Simulation summary

Ru3La2Ge5 in Ibam, orthorhombic
functional: r²SCAN
unscreened plasma energy of free electrons: 1.58 eV
least unscreened plasma energy over polarisations: 1.07 eV
lowest plasmon: 16.07 eV
sunlight absorbed by an opaque piece: 50 %
daylight through a 10 nm film: 27 %
width of hyperbolic range: 0.00 eV

La4Te7 in P-42m, tetragonal
functional: r2SCAN+rVV10
unscreened plasma energy of free electrons: 3.48 eV
least unscreened plasma energy over polarisations: 0.66 eV
lowest plasmon: 1.36 eV
width of clear window above plasmon: 0.10 eV
sunlight absorbed by an opaque piece: 63 %
daylight through a 10 nm film: 62 %

AuLa2Se in Cmcm, orthorhombic
functional: r2SCAN+rVV10
unscreened plasma energy of free electrons: 3.20 eV
least unscreened plasma energy over polarisations: 1.43 eV
lowest plasmon: 12.01 eV
plasmonic quality −ε1/ε2 at 633 nm: 0.56
sunlight absorbed by an opaque piece: 47 %
daylight through a 10 nm film: 57 %

BaCuMgSe3 in Cmcm
functional: r²SCAN
unscreened plasma energy of free electrons: 1.88 eV
least unscreened plasma energy over polarisations: 1.36 eV
lowest plasmon: 1.37 eV
width of clear window above plasmon: 0.00 eV
sunlight absorbed by an opaque piece: 75 %
daylight through a 10 nm film: 92 %